r2SCAN+rVV10 + harmonic transition-state theory on rescaled r2SCAN geometries and vibrations gives C migration by the interstitial mechanism in RuAl (space group Pm-3m) (remark: not checked against measurements) a common logarithm of the diffusion constant in m² s⁻¹ at 100 °C of -29.7, a common logarithm of the diffusion constant in m² s⁻¹ at 400 °C of -19.2, a common logarithm of the diffusion constant in m² s⁻¹ at 800 °C of -14.3, an Arrhenius activation energy Ea of diffusion at 400 °C of 1.76 eV and a base-10 logarithm of the Arrhenius prefactor for diffusion in m²/s at 400 °C of -6.1.

r2SCAN gives a Nb-for-Ti substitution (Nb_Ti) in TiSi2 (space group Fddd, no. 70) (axes labelled so that c > b > a) (remark: not checked against measurements) a defect formation energy relative to the lowest-energy Nb site at the Ti-rich limit where a native defect becomes spontaneous of 0.00 eV, a defect formation energy relative to the lowest-energy Nb site at the Si-rich limit where a native defect becomes spontaneous of 0.00 eV and a formation energy relative to the most stable Nb site, at the midpoint of the chemical potential range of 0.00 eV.